Computed values

NiAl (Pm3̄m), vacancy-assisted tantalum migration, on Ni's site, paired with a vacancy of Ni
functional: optB86b-vdW on r²SCAN geometries
remark: not checked against measurements; an upper bound; activation energies built on it missed their lab check
migration barrier in all three dimensions: 2.49 eV
highest transition-state energy among the impurity hops, referenced to the ground-state impurity–vacancy complex: 1.58 eV

amorphous InGaZnO4 of low density (4.75 g/cm³), Ga atom (bonded to 4 O; 2.82 Å from the defect) at interstitial H (charge -1; as a hydroxyl; nearest metals Ga at 2.3 Å, Zn at 2.5 Å, Ga at 2.7 Å, Ga at 2.8 Å and Zn at 3.0 Å)
functional: r2SCAN
remark: not checked against measurements; a learned potential made the glass; it may ionize in a larger cell; metals trap two of the electrons, and in HSE06 such forms are almost never as stable as charge +1; includes a lasting rearrangement of the glass; without the cell's charged background, about 0.2 eV higher per unit of positive charge; with the core hole its sign may differ
initial-state contribution to the Ga 1s binding energy shift from the average over Ga atoms in the defect-free film: -0.21 eV
defect-induced initial-state shift in the Ga 1s binding energy of the same atom: -0.21 eV

shorted FeCAP made of (001)-oriented Pca21 Hf₀.₅Zr₀.₅O₂ and Nb(110) electrodes, 8 cation planes thick, ordered alloy, bcc Nb strained to fit the film, abrupt single-domain model, polarization counted from cubic fluorite
functional: LDA on r²SCAN+rVV10 geometries
remark: the same calculation in HSE06 missed its lab check
n-type Schottky barrier with polarisation pointing away from the interface: 0.88 eV
n-type SBH (polarization into the interface): 0.70 eV
Φp (P pointing away from the interface): 3.13 eV
Schottky barrier for holes ΦBp (P toward the contact): 3.31 eV

cubic diamond (C), substitutional iridium dopant, charge +1, no free-carrier scattering
functional: r²SCAN + T-matrix and Boltzmann transport
remark: this method missed its lab check on dopants that give free carriers; rough, as it's largely extrapolated to long waves
kL (300 K, defect conc. 1e21 cm⁻³): 91.6 W m-1 K-1

gas-phase reaction Sb(vinyl)3 → SbH(vinyl)2 + C2H2
functional: transition-state theory on CCSD(T)//PBE0-D3(BJ)
remark: not checked against measurements
log10(k∞/s⁻¹) at 200 °C: -19.3
log10(k∞/s⁻¹) at 300 °C: -13.4
log10(k∞/s⁻¹) at 400 °C: -9.3

slab of Pca2_1 Hf₀.₅Zr₀.₅O₂(001) in contact on both sides with the Co face of short-circuited CoSi₂(001) electrodes, 8 cation planes thick, ordered alloy, fluorite-type CoSi2 strained to fit the film, abrupt single-domain model, polarization counted from cubic fluorite
functional: RPBE on r²SCAN+rVV10 geometries
remark: the same calculation in r2SCAN+rVV10 missed its lab check; the electrode is strained by up to 5.1%; includes any change in the interface's bonding
change in the interfacial barrier EC − EF on ferroelectric switching (P away from minus toward the electrode): -1.09 eV

sulfur at the coincidence-lattice interface of rhodium (111) with the tantalum-terminated (0001) face of WC-type TaN, one solute atom per 1.00 nm², matched at 16:13 surface cells, rotated by 13.9°, TaN strained by 1.5% and 1.5%
functional: RPBE
remark: not checked against measurements; an idealized interface, with no sites tried inside the TaN
min E_seg vs. substitutional solute in bulk Rh (E_seg < 0: segregation favored): -0.58 eV

lone Nb ad-atom directly on TiN(100), with no layer in between
functional: transition-state theory on rev-vdW-DF2 with r²SCAN+rVV10's prefactor
remark: the same calculation in r2SCAN+rVV10 missed its lab check on barriers; the program warned about an electronic state
adatom hop rate per path along the easy diffusion direction at 25 °C: 4.1e+07 s⁻¹
adatom hop rate per path along the easy diffusion direction at 100 °C: 3.7e+08 s⁻¹
adatom hop rate per path along the easy diffusion direction at 250 °C: 4.4e+09 s⁻¹
adatom hop rate per path along the easy diffusion direction at 400 °C: 1.7e+10 s⁻¹

gaseous BMe3, name: trimethylborane
functional: binary-encounter-Bethe (BEB) theory on Hartree-Fock orbitals with an ωB97M-V threshold
remark: not checked against measurements
maximum total electron-impact ionization cross section: 11.1 Å²
electron kinetic energy at the ionisation cross-section peak (E_peak): 72 eV

Y substituting for Hf in a TiN(001)/monoclinic HfO₂(010)/TiN(001) stack, 2.8 Å from the electrode's outer plane at interface 1, at a site bonded to 7 O, 9.4×10¹³ per cm²
functional: HSE06
remark: one site in one model
defect-induced gain in Bader electrons of the electrode: -0.43
charge state of the Y atom by Bader charge partitioning: 2.27 e

methylated amorphous SiO2 (a model of SiOCH), with 2.8 Si-CH3 and 1.4 OH per nm², reaction Ru(tmm)(CO)3 → Ru(tmm)(CO)2* + CO (Ru(tmm)(CO)3 = tricarbonyl(trimethylenemethane)ruthenium) at a full inhibitor layer of acetic acid (bound by AcOH + OH* → C2H3O2* + H2O; 0.7 per nm²), 1.45 nm² cell, gas at 10 Pa
functional: transition-state theory on HSE06-D3(BJ)//r²SCAN+rVV10
remark: not checked against measurements; an unconfirmed saddle; one patch of a glass that a learned potential made; the slab may have a lower form; with estimated vibrations
activation energy for reaction out of the adsorbed state from the Arrhenius equation at 250 °C: 1.76 eV
log10 of the rate constant from the adsorbed state in s⁻¹ at 250 °C: -3.8
log10 of the reverse rate constant in s⁻¹ at 250 °C: 9.4
log10 of the probability of reaction per gas-surface collision at 250 °C: -16.8

TS1 (Ge(OH)F₂-OGe(OH)₃ + H₃PO₄, Ge–O cleavage, GeO₂ cluster model, aq.), 3 further explicit waters, etchant at 1 mol/L, associative path; at this point: Ge-O forms
functional: ωB97M-V/SMD//B3LYP-D4
Ge-O WBO (bond to leaving group): 0.81
IAO-derived charge of the germanium center: 1.90 e
q_IAO(leaving O): -0.92 e
bond order (Wiberg) of the nascent Ge–O bond: 0.05

an interstitial O2 molecule in amorphous Ga2O3, at a site beside a void where it rests at charge 0 as a triplet O2 molecule, with O bonded to no metal, and O bonded to no metal, Fermi level at the conduction band minimum, against O2 gas
functional: DD-PBE0
remark: a learned potential made the glass; not checked against measurements, and a related check on crystals missed; without dispersion; one site in one model
charged-state formation energy (q = 0): 0.50 eV
charged-state formation energy (q = -1): -1.14 eV
charged-state formation energy (q = -2): -2.80 eV

wurtzite AlN co-doped with Zn (6.25% of cation sites) and Mo (2.08% of cation sites), stress-free, one quasi-random Al44Zn3MoN48 cell, lowest unconstrained path found for polarization reversal in 48 formula units
functional: r2SCAN
remark: not checked against measurements
ΔEsw (switching barrier): 78.1 meV per formula unit

CuAl2 (I4/mcm), interstitial Al, having pushed one Cu off its site
functional: PBEsol + dilute-defect thermodynamics
remark: not checked against measurements
effective E_f of the defect in stoichiometric material at low T: 1.56 eV

gaseous Co(NO)⁻, doublet, anion of: nitrosylcobalt
functional: ωB97X-D3(BJ)
d(Co–N): 1.877 Å